the Cl_O defect in melt-quenched amorphous InGaZnO4 (quench rate: 3 K/ps) (O site, original bond lengths 1.84 Å (Ga), 2.06 Å (In), 2.12 Å (In)) was studied in DD-PBE0 (remark: a learned potential made the glass; not checked against measurements; one site in one model; the ion has left its site, so it's more like an interstitial near a neutral vacancy; includes a lasting rearrangement of the glass), where its (1-/1+) level's depth below the conduction band minimum equals -0.29 eV.